tungsten silicide [I4/mmm, no. 139], C11b structure, [100] tension at a constant hydrostatic pressure of 4 GPa, other stress components relaxed, stress and strain relative to the hydrostatic state; r²SCAN (remark: past the first instability in r2SCAN); distance between the Si-Si neighbours that the load stretches most (at 15% tensile strain): 2.735 Å; distance between the Si-Si neighbours that the load stretches most (at 16.2% tensile strain): 2.744 Å; distance between the Si-Si neighbours that the load stretches most (at 17.5% tensile strain): 2.752 Å
cobalt disilicide [Fm-3m, no. 225], cubic fluorite, shear plane (001), shear direction [100], all other σ_ij = 0; r²SCAN (remark: past the first instability in r2SCAN); distance between the Si-Si neighbours that the load stretches most (at 10.5% shear strain): 2.931 Å; distance between the Si-Si neighbours that the load stretches most (at 14% shear strain): 3.043 Å; distance between the Si-Si neighbours that the load stretches most (at 15.8% shear strain): 3.094 Å; distance between the Si-Si neighbours that the load stretches most (at 17.5% shear strain): 3.138 Å; distance between the Si-Si neighbours that the load stretches most (at 21% shear strain): 3.202 Å; distance between the Si-Si neighbours that the load stretches most (at 24.5% shear strain): 3.256 Å
MoSi2 [I4/mmm], C11b structure, in hydrostatic tension; r²SCAN; distance between the Si-Si neighbours that the load stretches most (at 0% mean linear strain): 2.628 Å; distance between the Si-Si neighbours that the load stretches most (at 0.8% mean linear strain): 2.652 Å; distance between the Si-Si neighbours that the load stretches most (at 2% mean linear strain): 2.690 Å; distance between the Si-Si neighbours that the load stretches most (at 4% mean linear strain): 2.754 Å; distance between the Si-Si neighbours that the load stretches most (at 6% mean linear strain): 2.820 Å; distance between the Si-Si neighbours that the load stretches most (at 8% mean linear strain): 2.889 Å
elemental silicon [Fd-3m, no. 227], pure shear stress on the (110) plane in the [1-10] direction; r²SCAN; distance between the Si-Si neighbours that the load stretches most (at 17.5% shear strain): 2.367 Å; distance between the Si-Si neighbours that the load stretches most (at 21% shear strain): 2.371 Å; distance between the Si-Si neighbours that the load stretches most (at 24.5% shear strain): 2.375 Å; distance between the Si-Si neighbours that the load stretches most (at 28% shear strain): 2.378 Å; distance between the Si-Si neighbours that the load stretches most (at 31.5% shear strain): 2.382 Å; distance between the Si-Si neighbours that the load stretches most (at 35% shear strain): 2.386 Å